Crystal	Space group	Theory	Density of states within about 0.2 eV of the Fermi level [states/eV per atom]
Al2SbBi	R-3m	PBEsol+SOC	0.476